Simulation summary

Q: What does PBEsol give for As$_{4}$Fe$_{4}$Se$_{3}$Te [P1, no. 1]?
A: The formation enthalpy is -0.40 eV per atom.

Q: What does HSE06 give for In$_{2}$O$_{7}$V$_{2}$ [C2/m, no. 12]?
A: The theoretical energy band gap is 0.91 eV.

Task: estimate the r2SCAN result for the (010) face of CoPSc [Pnma, no. 62] (film thickness 3.7 Å).
Answer: E$_{vac}$ − E$_{CBM}$ 3.22 eV

Q: What does TM give for the (100) face of Hf$_{2}$MoSi$_{2}$ [P4/mbm, no. 127] (film thickness 13.2 Å) (remark: doubtful: it includes the strain energy of another functional's geometry)?
A: The γ$_{surf}$ is 2.99 J/m2.

Task: estimate the r2SCAN result for Li substituting for Mg (next to 8 Mg and 6 Zn) in Mg4Zn3 [R-3] (1 in 16).
Answer: unit-cell edge length a 12.30 Å, c 5.715 Å, average distance from the dopant site to its 14 nearest neighbors 3.026 Å and per-atom volume change ΔV/V$_{0}$ -1.316 %

Task: estimate the rev-vdW-DF2 result for the (001) face of BaGeIr [P2$_{1}$3, no. 198] (film thickness 10.1 Å) (remark: doubtful: it includes the strain energy of another functional's geometry).
Answer: γ$_{surf}$ 0.94 J/m2

Task: estimate the r2SCAN result for the (100) face of AlO$_{4}$W [Cmmm, no. 65] (film thickness 6.3 Å).
Answer: γ$_{surf}$ 1.95 J/m2

Q: What does LDA give for a neutral Zr-on-Sr antisite in Sr2Ag2ZrS5 [C2/m] (30-atom cell, from the pure elements) (remark: doubtful: it includes the strain energy of another functional's geometry)?
A: The defect formation enthalpy ΔH$_{f}$ is 2.54 eV.